Simulation summary

1. BaCuGa3 (I4mm), +1.6% biaxial strain in the (001) plane: r²SCAN unit-cell edge length a 4.489 Å, c 10.74 Å, mass per unit volume 6.293 g/cm³, mean nearest-neighbour distance 2.730 Å, shortest Cu–X distance (X in the first shell) 2.550 Å, largest Cu–ligand distance in the first coordination shell 2.611 Å
2. CdK2SiTe4 (Fmm2), +0.75% (010) biaxial strain: HSE06 largest K–ligand distance in the first coordination shell 4.349 Å, (010) out-of-plane strain -0.379 %
3. GaCd2LiSe3S (Cc): r²SCAN ΔE_f -0.9 eV atom⁻¹
4. CrMgRbCl6 (P312): r²SCAN largest local spin magnetic moment μ_spin 2.948 μ_B